First-principles data

a-InZnO (In:Zn = 1:3), Zn atom (bonded to 4 O at 1.95 to 2.05 Å), defect-free quenched configuration #6 by r2SCAN (remark: such values missed their lab check; a learned potential made the glass) -> nuclear quadrupole coupling constant C_Q of ⁶⁷Zn 18.3 MHz, asymmetry parameter η of the electric field gradient tensor 0.54
a-InZnO (In:Zn = 5:1), Zn atom (bonded to 4 O at 1.97 to 2.08 Å), defect-free quenched configuration #4 by r2SCAN (remark: such values missed their lab check; a learned potential made the glass) -> nuclear quadrupole coupling constant C_Q of ⁶⁷Zn -18.3 MHz, asymmetry parameter η of the electric field gradient tensor 0.65
a-GaZnO (Ga:Zn = 1:2), Zn atom (bonded to 4 O; 3.97 Å from the defect) at an O vacancy with one H 3.9 Å away (charge -1; as H on metal; the missing O was bonded to 4 Zn; the metals nearest to the vacant site are Zn at 1.6 Å, Zn at 1.8 Å, Zn at 1.9 Å, Zn at 2.1 Å and Zn at 2.9 Å) by HSE06 on r²SCAN geometries (remark: such values missed their lab check; a learned potential made the glass; it may ionize in a larger cell; metals trap two of the electrons, and in HSE06 such forms are almost never as stable as charge +1) -> nuclear quadrupole coupling constant C_Q of ⁶⁷Zn 22.9 MHz
amorphous In-Ga-Zn-O (In:Ga:Zn = 1:3:6), Zn atom (bonded to 4 O; 3.20 Å from the defect) at an O vacancy with one H 2.3 Å away (charge -1; as H on metal; the missing O was bonded to 1 Ga and 3 Zn; the metals nearest to the vacant site are Ga at 1.5 Å, Zn at 1.7 Å, Zn at 1.7 Å, Zn at 2.6 Å and In at 3.4 Å) by LAK on r²SCAN geometries (remark: such values missed their lab check; a learned potential made the glass; metals trap two of the electrons, and in HSE06 such forms are almost never as stable as charge +1) -> nuclear quadrupole coupling constant C_Q of ⁶⁷Zn -17.4 MHz
a-InZnO (In:Zn = 1:1), Zn atom (bonded to 4 O at 1.92 to 2.03 Å) (the 3rd highest in coupling of 3 such), defect-free quenched configuration #7 by r2SCAN (remark: such values missed their lab check; a learned potential made the glass) -> nuclear quadrupole coupling constant C_Q of ⁶⁷Zn -21.0 MHz, asymmetry parameter η of the electric field gradient tensor 0.71
amorphous Ga-Zn oxide (Ga:Zn = 2:1), Zn atom (bonded to 3 O and 2 H; to 4 O without the defect; 1.73 Å from the defect) at an O vacancy holding two H (charge 0; as two H on metals; the missing O was bonded to 2 Ga and 1 Zn; nearest metals Ga at 1.7 Å, Zn at 1.8 Å, Ga at 2.1 Å, Ga at 3.0 Å and Ga at 3.3 Å) by LAK on r²SCAN geometries (remark: such values missed their lab check; a learned potential made the glass) -> nuclear quadrupole coupling constant C_Q of ⁶⁷Zn 20.2 MHz
a-GaZnO (Ga:Zn = 1:5), Zn atom (bonded to 4 O; 3.51 Å from the defect) at an O vacancy (charge +2; the missing O was bonded to 4 Zn; nearest metals Zn at 2.1 Å, Zn at 2.6 Å, Zn at 2.7 Å, Zn at 2.8 Å and Zn at 3.4 Å) by LAK on r²SCAN geometries (remark: such values missed their lab check; a learned potential made the glass) -> nuclear quadrupole coupling constant C_Q of ⁶⁷Zn 12.4 MHz
amorphous In-Ga-Zn oxide (In:Ga:Zn = 3:2:1), Zn atom (with a share of the trapped electrons; neighbours O at 1.91, 2.01 and 2.17 Å; nearest metal Ga at 2.39 Å; 1.48 Å from the defect) at an O vacancy with one H 3.5 Å away (charge -1; as H on metal; the missing O was bonded to 1 Ga and 3 Zn; the metals nearest to the vacant site are Zn at 1.5 Å, Ga at 1.7 Å, Zn at 2.0 Å, In at 3.3 Å and Ga at 3.5 Å) by HSE06 on r²SCAN geometries (remark: such values missed their lab check; a learned potential made the glass; metals trap two of the electrons, and in HSE06 such forms are almost never as stable as charge +1; the sign means little, as η is near 1) -> nuclear quadrupole coupling constant C_Q of ⁶⁷Zn 28.5 MHz, asymmetry parameter η of the electric field gradient tensor 0.95